crystal  case  theory  remark  energy of reaction per H for incorporation of H from H<sub>2</sub> gas into the vacancy, q = 0 before and +1 after filling, E<sub>F</sub> at CBM (negative = exothermic) [eV]  energy of reaction per H for incorporation of H from H<sub>2</sub> gas into the vacancy, q = +2 before and +1 after filling, E<sub>F</sub> at CBM (negative = exothermic) [eV]
H_O (one H on an O site) in amorphous InGaZnO<sub>4</sub>  mean over 7 sites with 1 In + 1 Ga + 1 Zn around the site  HSE06  a learned potential made the glass; not checked against measurements  -0.53  -0.50